α-cristobalite SiO2(101) with 4.9 single silanols per nm², reaction O-TaCl4* + H2 → O-TaHCl3* + HCl (co-reactant's ligand exchange; following O-H* + TaCl5 → O-TaCl4* + HCl; the grafted Ta is bonded to one O and one OH of the surface), 1.63 nm² cell; transition-state theory on RPBE//r²SCAN+rVV10 (remark: r2SCAN+rVV10 missed its lab check on barriers); log10 of the pseudo-first-order rate constant (s⁻¹) for reaction of a free site with the gas at 1 Torr and 100 °C -11.0; log10 of the pseudo-first-order rate constant (s⁻¹) for reaction of a free site with the gas at 1 Torr and 200 °C -7.7; log10 of the pseudo-first-order rate constant (s⁻¹) for reaction of a free site with the gas at 1 Torr and 300 °C -5.5; log10 of the pseudo-first-order rate constant (s⁻¹) for reaction of a free site with the gas at 1 Torr and 400 °C -4.0